Calculations on monoclinic AgPt3O in P2/m with r²SCAN (remark: the magnetic order is undecided) yield a largest site-resolved magnetic moment of 0.41 μB, a saturation magnetization of 0.07 T, an abs(P(E_F)) of 10 % and a magnetic energy difference ΔE = E_other − E_FM (lowest-energy other order) of 0.0 meV per magnetic atom.
Calculations on triclinic BiSr3O5 in P1 with r²SCAN yield a mean atomic volume of 17 Å³/atom.
Calculations on HgBe4Se5 in Cmc21 with r2SCAN+rVV10 yield a total magnetic moment per atom of 0.0 μ_B/atom.
Calculations on tetragonal V2MgO3 in I4/mmm (transition: Néel) with HSE06 fit to orders yield a mean-field T_N from exchange constants fitted to magnetic orderings in HSE06 of 607 K, a Curie-Weiss temperature from HSE06 energy mapping of -1763 K, a spin-wave bandwidth (HSE06, total-energy mapping) of 163 meV and a spin-wave velocity v_sw from exchange constants fitted to magnetic orders in HSE06 of 49.7 km/s.